First-principles data

transition-state theory on r2SCAN+rVV10 run on Nb on 1L 1T-HfS2 (one adsorbed atom) (remark: this method missed its lab check on barriers; may depend on the cell and k-mesh) finished: rate per path of hopping in the easiest direction (25 °C) = 6.8e-10 s⁻¹, rate per path of hopping in the easiest direction (100 °C) = 1.7e-05 s⁻¹, rate per path of hopping in the easiest direction (250 °C) = 1.9 s⁻¹, rate per path of hopping in the easiest direction (400 °C) = 1100 s⁻¹
HSE06 on r2SCAN+rVV10 geometries run on B1-phase GaN with Li occupying 16.7% and Nb occupying 16.7% of cation sites, fully relaxed, single Ga32Li8Nb8N48 SQS (remark: the same calculation in r2SCAN+rVV10 missed its lab check) finished: energy relative to the wurtzite phase = 334.7 meV per formula unit
transition-state theory with Eckart tunneling on r2SCAN-D4//ωB97X-D3(BJ) run on gas-phase proton-transfer reaction Si(CH3)4 + N2H4 → Si(CH3)3(NHNH2) + CH4 (remark: the same calculation in ωB97M-V missed its lab check on rates) finished: log10 of the rate constant in cm³ molecule⁻¹ s⁻¹ (100 °C, high-pressure limit) = -41.5, log10 of the rate constant in cm³ molecule⁻¹ s⁻¹ (200 °C, high-pressure limit) = -35.6, log10 of the rate constant in cm³ molecule⁻¹ s⁻¹ (300 °C, high-pressure limit) = -31.8, log10 of the rate constant in cm³ molecule⁻¹ s⁻¹ (400 °C, high-pressure limit) = -29.0
ωB97M-V//ωB97X-D3(BJ) run on the gas-phase protolysis Ta(N(CH3)2)5 + CH3CH(CH3)OH → Ta(CH3CH(CH3)O)(N(CH3)2)4 + HN(CH3)2 (remark: this method missed its lab check on activation energies) finished: activation enthalpy at 298 K (from separated reactants, singlet path) = -31.5 kJ/mol
HSE06 on r2SCAN geometries run on molybdenum-doped GeO2 in the rutile (P42/mnm) structure (Mo on 4.17% of Ge sites, 1.5×10²¹ Mo atoms per cm³), periodically doped with neutral impurities, r2SCAN cell parameters from before doping, excluding SOC (remark: not checked against measurements; other states lie between the host-like edges) finished: theoretical change in the band gap on doping (between the host-like band edges) = 0.209 eV, theoretical gap between the doped cell's filled and empty bands (at the sampled k-points) = 1.939 eV
HSE run on adatom of F on the S face of free-standing Janus 2H-WSSe monolayer (remark: such sites, shapes and spins missed their lab check) finished: height of the F atom above the sheet's outer atomic plane (charge 0) = 1.72 Å, Bader charge of the F atom (charge 0) = -0.55 e, net spin moment (charge -1) = 0.0 μB, distance from the F atom to its nearest neighbour, S (charge -1) = 2.47 Å, height of the F atom above the sheet's outer atomic plane (charge -1) = 1.68 Å, Bader charge of the F atom (charge -1) = -0.77 e
r²SCAN run on a-InGaO (In:Ga = 3:1), O atom (bonded to 2 In and 1 Ga; 3.22 Å from the defect) at interstitial H (charge +1; as a hydroxyl; nearest metals In at 2.4 Å, In at 2.6 Å, In at 2.6 Å, In at 2.8 Å and In at 2.9 Å) (remark: not checked against measurements; a learned potential made the glass; without the cell's charged background, about 0.2 eV higher per unit of positive charge; with the core hole its sign may differ) finished: initial-state O 1s binding-energy shift (relative to its element's mean in the defect-free film) = 0.17 eV, initial-state O 1s binding-energy shift (relative to the same atom without the defect) = 0.09 eV
r²SCAN run on IrO2 [P4_2/mnm], S bound to the O vacancy, S coordinated by 3 Ir and 1 O finished: shortest S-Ir distance = 2.08 Å, shortest S-O distance = 2.53 Å, distance of S from the nearest ideal O site (a vacated one) = 0.06 Å
r²SCAN run on a-GaZnO (Ga:Zn = 5:1), O atom (bonded to 3 Ga; 2.93 Å from the defect) at an O vacancy (charge 0; the missing O was bonded to 3 Ga and 1 Zn; nearest metals Ga at 1.6 Å, Ga at 1.8 Å, Ga at 2.1 Å, Zn at 2.7 Å and Ga at 3.5 Å) (remark: such values missed their lab check; a learned potential made the glass) finished: quadrupole coupling C_Q of ¹⁷O = 5.77 MHz, field-gradient asymmetry η = 0.59
harmonic transition-state theory on rev-vdW-DF2 run on surface reaction Al(N(CH3)2)(C5H4C2H5)(ad) → Al(N(CH3)2)(ad) + C5H4C2H5(ad) on Al/Ru-terminated RuAl (110) (remark: this method missed its lab check on barriers; an adsorbate's ring lies on the surface, and has nearly left its metal; the barrier may be far too high, as the top wasn't joined to the reactant; no saddle, as the path falls straight to the products) finished: log10 of the forward rate constant in s⁻¹ (200 °C) = 11.5, log10 of the forward rate constant in s⁻¹ (300 °C) = 12.0, log10 of the forward rate constant in s⁻¹ (400 °C) = 12.4
harmonic transition-state theory on r2SCAN+rVV10//rev-vdW-DF2 run on the reaction Ru(cyclo[C(CH(CH3)2)CHCHC(CH2)CHCH])(tmm)* → Ru(tmm)* + cyclo[C(CH(CH3)2)CHCHC(CH2)CHCH]* on Ru(0001), tmm: trimethylenemethane (remark: the same calculation in rev-vdW-DF2 missed its lab check on barriers; an adsorbate's ring lies on the surface, and has nearly left its metal; close to its periodic image, so may depend on the cell's size; the barrier may be too low, as DFT didn't follow the whole path) finished: log10 of the forward rate constant in s⁻¹ (200 °C) = 3.8, log10 of the forward rate constant in s⁻¹ (300 °C) = 5.3, log10 of the forward rate constant in s⁻¹ (400 °C) = 6.3
RPBE on r2SCAN geometries run on AlRh [Pm-3m], Ag diffusing by the vacancy mechanism, substitutional on the Rh site, paired with a Rh vacancy, chemical potentials limited by the elemental phases or spontaneous vacancy formation, competing compounds neglected (remark: the same calculation in r2SCAN missed its lab check; an upper bound; diffusion in real samples may be far faster) finished: activation energy of diffusion with equilibrium vacancies (Rh-rich) = 4.53 eV, activation energy of diffusion with equilibrium vacancies (Al-rich) = 2.94 eV
PBEsol on HSE06 geometries run on OZn, Ni substituting for Zn (Ni_Zn), charge 0, spin 1, about Cs symmetry, nucleus: Ni with 4 O at 1.96 to 1.99 Å, part of the defect and with the most spin (remark: not checked against measurements) finished: quadrupole coupling eQVzz/h of ⁶¹Ni = -22.9 MHz
rev-vdW-DF2 run on adsorbed oxygen atom on a rhodium (211) surface already bearing 1.7 acetylacetonate groups per square nanometer, 1.78 nm² cell, acac: acetylacetonate (remark: this method missed its lab check on clean surfaces; the clean surface's cell may differ in width) finished: change in adsorption energy from the clean surface (positive if weaker) = -0.02 eV
RPBE run on diffusion of the interstitial O along the coincidence interface of RuAl(110) with Si-terminated 3C-SiC(111), surface cell ratio 13:20, misorientation 16.1°, ε1 = 0.8% and ε2 = -1.3% in SiC (remark: the same calculation in r2SCAN missed its lab check; an idealized interface) finished: migration barrier (along [001]) = 2.18 eV, migration barrier (along [1-10]) = 2.18 eV, migration barrier in the easiest direction minus the bulk's = 0.92 eV, migration barrier in the easiest direction minus the bulk's, plus the segregation energy = -1.58 eV
r²SCAN run on a-GaZnO (Ga:Zn = 1:2), Zn atom (neighbours O at 1.89, 1.95 and 2.09 Å; H at 1.61 Å; nearest metal Zn at 2.89 Å; 1.61 Å from the defect) at interstitial H (charge -1; as H on metal; nearest metals Zn at 1.6 Å, Zn at 1.6 Å, Ga at 3.0 Å, Zn at 3.5 Å and Zn at 3.6 Å) (remark: such values missed their lab check; a learned potential made the glass; usually not the lowest form at this charge; includes a lasting rearrangement of the glass) finished: quadrupole coupling C_Q of ⁶⁷Zn = 23.0 MHz, field-gradient asymmetry η = 0.53